crystal	space group	theory	result
monoclinic CeCsS₂F	P2₁/m	r2SCAN+rVV10	theoretical direct band gap 1.47 eV
monoclinic phosphoryl nitride	Cc	HSE06	theoretical direct band gap 6.64 eV; theoretical electronic band gap Eg with SOC included 6.36 eV
rhombohedral MnCdTl₂Cl₆	R3̄	HSE06	theoretical direct band gap 3.77 eV; theoretical electronic band gap Eg with SOC included 3.77 eV
trigonal La₃LiB₂O₈	P3̄m1	HSE06	theoretical direct band gap 5.74 eV; theoretical electronic band gap Eg with SOC included 5.65 eV
monoclinic V₃CuO₈	Cm	HSE06	theoretical direct band gap 0.43 eV
triclinic C₁₂H₂₄CdCl₆N₄O₂	P1̄	HSE06	theoretical direct band gap 3.89 eV; theoretical electronic band gap Eg with SOC included 3.86 eV
monoclinic Np₂K₅F₁₂	C2/m	HSE06	theoretical direct band gap 0.32 eV
triclinic SnRbS₃	P1̄	HSE06	theoretical direct band gap 2.76 eV; theoretical electronic band gap Eg with SOC included 2.51 eV; theoretical smallest direct gap including spin–orbit coupling (SOC) 2.76 eV
orthorhombic potassium ruthenate(VI)	Pnma	HSE06	theoretical direct band gap 2.66 eV
monoclinic LaS₂H₂Br	P2₁/m	HSE06	theoretical direct band gap 3.68 eV; theoretical electronic band gap Eg with SOC included 3.66 eV
orthorhombic BeNa₂Te₂	Ibam	HSE06	theoretical direct band gap 3.16 eV; theoretical electronic band gap Eg with SOC included 2.71 eV; theoretical smallest direct gap including spin–orbit coupling (SOC) 2.89 eV
orthorhombic Pt₃Nb₂S₈	Pbam	HSE06	theoretical direct band gap 1.15 eV; theoretical electronic band gap Eg with SOC included 0.89 eV; theoretical smallest direct gap including spin–orbit coupling (SOC) 1.11 eV